DFT results

With MACE-MPA-0 (machine-learned potential), we obtain for Co7Cu3 in P-6m2 a bulk modulus of 172 GPa. Calculations on orthorhombic Zr₂Co₂Al in Immm, No. 71 with PBEsol yield a bulk modulus of 158 GPa. With PBEsol, we obtain for CdIn2GeAs4 in I-42m a bulk modulus of 59 GPa. Calculations on MgZn3Se2Te2 in Cm with PET-MAD-S 1.6 (machine-learned potential) yield a bulk modulus of 48 GPa. With PET-OMAD-S (machine-learned potential), we obtain for monoclinic Ga₄Al₂As₃P₃ in C2, No. 5 a bulk modulus of 73 GPa. Calculations on monoclinic MgCu₂SiSSe₃ in Cm, No. 8 with PET-OMat-S+D3(BJ) (machine-learned potential) yield a bulk modulus of 72 GPa. Calculations on monoclinic YSc₅Ni₂Zn₄ in C2/m, No. 12 with PBEsol yield a bulk modulus of 89 GPa. Calculations on Hg5SeTe4 in Cm with SevenNet-0+D3(BJ) (machine-learned potential) yield a bulk modulus of 40 GPa. With PBEsol, we obtain for tetragonal K₂NaNbSe₄ in I4̄2m, No. 121 a bulk modulus of 18 GPa. Calculations on tetragonal La₂SnPbO₂ in P4mm, No. 99 with SevenNet-0 (machine-learned potential) yield a bulk modulus of 52 GPa. Calculations on Hf2RuSi2 in P4/mbm with MACE-MPA-0 (machine-learned potential) yield a bulk modulus of 172 GPa. With PET-OMat-S (machine-learned potential), we obtain for triclinic Pd₄Ge₄SeS₃ in P1, No. 1 a bulk modulus of 104 GPa. With PET-OMat-S+D3(BJ) (machine-learned potential), we obtain for tetragonal In₂SnSe in I4̄2d, No. 122 a bulk modulus of 39 GPa. Calculations on monoclinic CrTe₂I in C2/m, No. 12 with MACE-MPA-0+D3(BJ) (machine-learned potential) (remark: doubtful: it relaxed to a cell whose proportions differ from the given one's by over 8%) yield a bulk modulus of 24 GPa. Calculations on tetragonal Ti₄PdZn in P4/mmm, No. 123 with PBEsol yield a bulk modulus of 137 GPa. Calculations on ullmannite-type IrBiS with r2SCAN yield a bulk modulus of 137 GPa.